DFT results

| formula | symmetry | system | method | volume [Å³ per atom] |
|---|---|---|---|---|
| orthorhombic ordered Sn0.5Ge0.125Si0.375 | Pmm2, orthorhombic | (010) biaxial strain, ε = +2.4% | GFN1-xTB (tight binding) | 28 |
| trigonal Mo3TaS6Se2 | P3m1, trigonal | - | GFN1-xTB (tight binding) | 18 |
| tetragonal ZrAlC2 | P4/mmm, tetragonal | - | TPSS | 12 |
| tetragonal BiPb2SbO6 | P4/mmm, tetragonal | at a pressure of 4 GPa | DFT (r2SCAN) | 15 |